According to PBEsol, B4N2PAs (space group R3m) (under uniaxial strain of +1.6% in the [11-20] direction) has an electronic density of states near the Fermi level (within about 0.2 eV) of 0.038 states/eV per atom, an E_strain of 2.032 meV per atom and a σ_uniaxial (tensile > 0) of 4.571 GPa.
At the PBEsol+D3(BJ) level, zincblende InBi shows an electronic density of states near the Fermi level (within about 0.2 eV) of 0.078 states/eV per atom.
According to SCAN, Ta2MoWC3 (space group R3m) has an electronic density of states near the Fermi level (within about 0.2 eV) of 0.452 states/eV per atom.
According to r²SCAN, ZrW2C (space group P63/mmc) has an electronic density of states near the Fermi level (within about 0.2 eV) of 0.688 states/eV per atom.
At the SOGGA level, Zn6In2N (space group Fm-3m) (remark: doubtful: the k-mesh, or the interpolation on it, may be too coarse) shows an electronic density of states near the Fermi level (within about 0.2 eV) of 0.231 states/eV per atom.
At the HSEsol level, CrRu3 (space group Pm-3m) shows an electronic density of states near the Fermi level (within about 0.2 eV) of 0.761 states/eV per atom and a mean carrier speed at the Fermi energy of 6.186 10⁵ m/s.
According to r2SCAN+rVV10, Ni4AgSb (space group C2/m) has an electronic density of states near the Fermi level (within about 0.2 eV) of 0.796 states/eV per atom.
According to r2SCAN+rVV10, Zr4NiCu3 (space group P4/mmm) has an electronic density of states near the Fermi level (within about 0.2 eV) of 1.199 states/eV per atom.